Calculated properties

1. fluorite-type titanium dihydride, (1 1 1) surface plane, d_slab = 23.0 Å: r²SCAN (remark: doubtful: it includes the strain energy of another functional's geometry) surface energy 1.36 J/m²
2. Al2AsBi in P3m1, (11-20) surface plane, d_slab = 6.4 Å: GGA-PBE surface energy 0.39 J/m²
3. Al2NP in R3m, (11-20) surface plane, d_slab = 7.0 Å: revPBE (remark: doubtful: it includes the strain energy of another functional's geometry) surface energy 0.37 J/m²
4. Ta2O5 (tantalum(V) oxide) in Pmmn, (0 1 0) surface plane, d_slab = 6.6 Å: PET-OMat-S (machine-learned potential) surface energy 0.66 J/m²
5. AuCuAl4 in I422, (1 0 0) surface plane, d_slab = 9.2 Å: GGA-PBE (remark: doubtful: it includes the strain energy of another functional's geometry) surface energy 1.14 J/m²
6. B1 indium(III) nitride, (0 0 1) surface plane, d_slab = 9.3 Å: revPBE (remark: doubtful: it includes the strain energy of another functional's geometry) surface energy 0.53 J/m²
7. KSbS2 in C2/c, (0 0 1) surface plane, d_slab = 11.7 Å: PET-OMAD-S (machine-learned potential) surface energy 0.18 J/m²
8. wurtzite cadmium telluride in P63mc, (10-10) surface plane, d_slab = 12.1 Å: MACE-MPA-0 (machine-learned potential) surface energy 0.15 J/m²
9. MnCoSi in Pnma, (0 1 0) surface plane, d_slab = 5.3 Å: PET-OMat-S (machine-learned potential) surface energy 2.44 J/m²
10. BaThTe4 in C2/m, (1 1 0) surface plane, d_slab = 11.4 Å: r²SCAN surface energy 0.52 J/m²
11. PtPdSi2 in P21/m, (010) surface, 7.1 Å film: vdW-DF-cx (remark: doubtful: it includes the strain energy of another functional's geometry) surface energy 1.94 J/m²
12. CdZnTe2 in Pmn21, (1 0 0) surface plane, d_slab = 4.5 Å: r²SCAN surface energy 0.22 J/m²
13. Pb2Si3C5 in C2, (1 0 0) surface plane, d_slab = 7.5 Å: GGA-PBE surface energy 1.20 J/m²
14. IrNiSi2 in Pmm2, (1 1 0) surface plane, d_slab = 6.7 Å: GGA-PBEsol surface energy 1.37 J/m²
15. Y2Si3N4O3 in P-421m, (100) surface, 3.8 Å film: GGA-PBE surface energy 1.67 J/m²
16. antifluorite dicalcium silicide, (1 1 1) surface plane, d_slab = 12.4 Å: PET-OMAD-S (machine-learned potential) surface energy 0.49 J/m²
17. TiSi2-type titanium digermanide, (0 1 0) surface plane, d_slab = 10.7 Å: r²SCAN (remark: doubtful: it includes the strain energy of another functional's geometry) surface energy 1.34 J/m²
18. CsCl-type AlFe, (1 1 0) surface plane, d_slab = 8.0 Å: LDA (remark: doubtful: it includes the strain energy of another functional's geometry) surface energy 2.53 J/m²
19. IrPd2NiSi2 in P3m1, (11-20) surface plane, d_slab = 5.9 Å: GGA-PBEsol surface energy 1.96 J/m²
20. CoCu in C2/m, (1 0 0) surface plane, d_slab = 12.3 Å: MEAM (force field) surface energy 1.41 J/m²
21. ScGe (scandium monogermanide) in Cmcm, (0 0 1) surface plane, d_slab = 16.8 Å: GGA-PBEsol surface energy 1.38 J/m²
22. wolframite-type magnesium tungsten oxide in P2/c, (0 1 0) surface plane, d_slab = 17.3 Å: GGA-PBE surface energy 0.45 J/m²
23. PdNi in R-3m, (10-10) surface, 3.8 Å film: LDA surface energy 2.30 J/m²
24. MnFeNi2 in Pmmm, (110) surface, 8.1 Å film: MEAM (force field) (remark: not the ground state) surface energy 1.74 J/m²
25. W2Co2BAs in Pmn21, (1 0 0) surface plane, d_slab = 5.1 Å: MACE-MPA-0 (machine-learned potential) surface energy 2.52 J/m²
26. CaFe2PAs in I4mm, (1 0 0) surface plane, d_slab = 7.8 Å: PET-OMat-S (machine-learned potential) surface energy 1.42 J/m²
27. Pt3Au2Cu in C2/m, (100) surface, 8.6 Å film: BLYP (remark: doubtful: it includes the strain energy of another functional's geometry) surface energy 1.06 J/m²
28. PtCu5 in C2/m, (1 0 0) surface plane, d_slab = 12.9 Å: MACE-MPA-0 (machine-learned potential) surface energy 1.26 J/m²
29. NaKCl2 in R-3m, (11-20) surface plane, d_slab = 6.4 Å: PET-OMat-S (machine-learned potential) surface energy 0.25 J/m²
30. NiAs-type PtSn in P63/mmc, (11-20) surface, 6.2 Å film: r²SCAN (remark: doubtful: it includes the strain energy of another functional's geometry) surface energy 1.13 J/m²
31. K2CuAs in Cmcm, (010) surface, 15.2 Å film: GGA-PBE surface energy 0.53 J/m²
32. TaV in Cmmm, (100) surface, 8.0 Å film: GGA-PBE surface energy 2.37 J/m²